When Si(110) with a Ru₂Si overlayer is calculated with r2SCAN with HSE06 band edges (remark: this method failed its lab check), the n-type Schottky barrier is 0.70 eV and the p-type Schottky barrier is 0.41 eV.
When the a-LaO₁.₂₉N₀.₁₄/InP interface is calculated with r2SCAN with hybrid band edges (remark: a learned potential made the glass; this method failed its lab check), the conduction band offset of LaO1.29N0.14 with respect to InP is 2.099 eV and the valence band offset of InP with respect to LaO1.29N0.14 is 0.49 eV.
We ran r2SCAN with HSE06 band edges on GaAs(110) with a PtGe₂ overlayer (remark: this method failed a lab check: a barrier's change between two contacts on one III–V crystal; this method failed a lab check: a barrier's change between two nitrides or other such compounds on Si or Ge) and found that its n-type Schottky barrier is 1.05 eV and its p-type Schottky barrier is 0.18 eV.
When Ta5Si3 on Si(001), with segregated Ti is calculated with r2SCAN with HSE06 band edges (remark: this method failed its lab check), the n-type Schottky barrier is 0.45 eV and the p-type Schottky barrier is 0.67 eV.
We ran r2SCAN+rVV10 with HSE06 band edges on Fd-3m YPt2(110) on P-43m Cu3NbS4(110) (remark: this method failed a lab check: a barrier's change between two metals on one substrate) and found that its n-type Schottky barrier is 0.79 eV and its p-type Schottky barrier is 1.79 eV.
When Pnma PtGe(001) on I-42m Cu2CdSiTe4(103) is calculated with r2SCAN+rVV10 with HSE06 band edges (remark: this method failed a lab check: a barrier's change between two metals on one substrate), the n-type Schottky barrier is 0.78 eV and the p-type Schottky barrier is 0.36 eV.
We ran r2SCAN with HSE06 band edges on O-terminated diamond(110) with a V₃Si overlayer (remark: this method failed its lab check) and found that its n-type Schottky barrier is 3.26 eV and its p-type Schottky barrier is 2.03 eV.
We ran r2SCAN+rVV10 with HSE06 band edges on I4/mcm TiSb2(110) on I41/amd ScPO4(110) (remark: this method failed a lab check: a barrier's change between two metals on one substrate) and found that its n-type Schottky barrier is 1.91 eV and its p-type Schottky barrier is 4.79 eV.
When Os(0001) on Si2N2O(110) (sinoite structure) is calculated with r2SCAN+rVV10 with HSE06 band edges, the n-type Schottky barrier is 4.16 eV.
When C2/m TiO(001) on P-1 In4Sn3O12(001) is calculated with r2SCAN+rVV10 with HSE06 band edges (remark: this method failed a lab check: a barrier's change between two metals on one substrate), the n-type Schottky barrier is -0.91 eV and the p-type Schottky barrier is 3.69 eV.
When Si(110) with a Ni₃Si overlayer is calculated with r2SCAN with HSE06 band edges (remark: this method failed its lab check), the n-type Schottky barrier is 0.48 eV and the p-type Schottky barrier is 0.64 eV.
We ran r2SCAN with HSE06 band edges on BeTe(001) with a Na overlayer (remark: this method failed a lab check: a barrier's change between two contacts on one III–V crystal; this method failed a lab check: a barrier's change between two nitrides or other such compounds on Si or Ge) and found that its n-type Schottky barrier is 1.14 eV and its p-type Schottky barrier is 1.27 eV.
When InP(100) with a TiGa₃ overlayer is calculated with r2SCAN with HSE06 band edges (remark: this method failed its lab check), the n-type Schottky barrier is 0.48 eV and the p-type Schottky barrier is 0.85 eV.
When Cr(110) on YF3(001) (β-YF3 structure) is calculated with r2SCAN+rVV10 with HSE06 band edges, the n-type Schottky barrier is 3.47 eV.
We ran r2SCAN+rVV10 with HSE06 band edges on CoGa(110) (Pm-3m)/CdSe(11-20) (P6₃mc) (remark: this method failed a lab check: a barrier's change between two metals on one substrate) and found that its n-type Schottky barrier is -0.14 eV and its p-type Schottky barrier is 1.60 eV.
We ran r2SCAN with HSE06 band edges on BAs(001) with a La₅Si₃ overlayer (remark: this method failed its lab check) and found that its n-type Schottky barrier is 1.13 eV and its p-type Schottky barrier is 0.63 eV.
We ran r2SCAN+rVV10 with HSE06 band edges on Pt₅Se₄(001) (P2₁/c)/CaF₂(110) (Fm-3m) (remark: this method failed a lab check: a barrier's change between two metals on one substrate) and found that its n-type Schottky barrier is 5.14 eV and its p-type Schottky barrier is 4.36 eV.
We ran DFT-HSE06 on N substituting for Si at the Y₃Si₅(0001)/Si(111) interface (1.3×10¹⁴ per cm²) (remark: another sort of site lies lower; a lone dopant may differ; an idealized interface; the same calculation in r2SCAN failed its lab check) and found that its Schottky barrier height for electrons is 0.19 eV and its hole Schottky barrier height is 0.96 eV.
We ran r2SCAN with HSE06 band edges on CdZnTe₂(110) with a PtSn₄ overlayer (remark: this method failed its lab check) and found that its n-type Schottky barrier is 0.70 eV and its p-type Schottky barrier is 0.78 eV.
When As_Si substitutional defect at the interface between Ag(111) and Si(111) (1.95×10¹⁴ per cm²) is calculated with DFT-r2SCAN (remark: an idealized interface; this method failed its lab check), the Schottky barrier height for electrons is 0.52 eV and the hole Schottky barrier height is 0.26 eV.
When C2/m TaAs2(20-1) on Cmcm KCuO2(010) is calculated with r2SCAN+rVV10 with HSE06 band edges (remark: this method failed a lab check: a barrier's change between two metals on one substrate), the n-type Schottky barrier is 1.66 eV and the p-type Schottky barrier is 1.28 eV.
When TiAl(101) on SrHfO3(001) (orthorhombic perovskite structure) is calculated with r2SCAN+rVV10 with HSE06 band edges, the n-type Schottky barrier is 0.98 eV.
We ran r2SCAN with HSE06 band edges on 3C-SiC(100) with a WN overlayer (remark: this method failed its lab check) and found that its n-type Schottky barrier is 0.23 eV and its p-type Schottky barrier is 1.99 eV. Experimentally, WN on SiC (4H) has a Schottky barrier for electrons of 0.91 eV (n-type, before anneal).
When NbB₂(10-11) (P6/mmm)/Ga₂O₃(0001) (R-3c) is calculated with r2SCAN+rVV10 with HSE06 band edges (remark: this method failed a lab check: a barrier's change between two metals on one substrate), the n-type Schottky barrier is 1.55 eV and the p-type Schottky barrier is 3.09 eV.
When Ge(100) with a TaNi₂Ga overlayer is calculated with r2SCAN with HSE06 band edges (remark: this method failed its lab check), the n-type Schottky barrier is 0.44 eV and the p-type Schottky barrier is 0.21 eV.
When Pd2Ga on 6H-SiC(0001) is calculated with r2SCAN with HSE06 band edges (remark: this method failed its lab check), the n-type Schottky barrier is 1.25 eV and the p-type Schottky barrier is 1.65 eV.
We ran r2SCAN+rVV10 with HSE06 band edges on monolayer WSe2 on W(110) (remark: this method failed a lab check: a barrier's change between two contacts, against spectra) and found that its n-type Schottky barrier is 0.742 eV and its p-type Schottky barrier is 1.008 eV.
When V₃Ge(100) (Pm-3n)/LaBr₃(11-20) (P6₃/m) is calculated with r2SCAN+rVV10 with HSE06 band edges (remark: this method failed a lab check: a barrier's change between two metals on one substrate), the n-type Schottky barrier is 1.19 eV and the p-type Schottky barrier is 3.21 eV.
When V₃Ge(111) (Pm-3n)/MoSe₂(0001) (P6₃/mmc) is calculated with r2SCAN+rVV10 with HSE06 band edges (remark: this method failed a lab check: a barrier's change between two metals on one substrate), the n-type Schottky barrier is 0.64 eV and the p-type Schottky barrier is 0.76 eV.
When ML MoSSe (Se side down) supported on Os(0001) is calculated with r2SCAN+rVV10 with HSE06 band edges (remark: this method failed a lab check: a barrier's change between two contacts, against spectra), the n-type Schottky barrier is 0.955 eV and the p-type Schottky barrier is 0.992 eV.
We ran r2SCAN with HSE06 band edges on CdSe(000-1) with a LaIr₂ overlayer (remark: this method failed its lab check) and found that its n-type Schottky barrier is -0.14 eV and its p-type Schottky barrier is 1.55 eV.
We ran r2SCAN with HSE06 band edges on N-terminated diamond(110) with a TiSi overlayer (remark: this method failed its lab check) and found that its n-type Schottky barrier is 2.52 eV and its p-type Schottky barrier is 2.78 eV.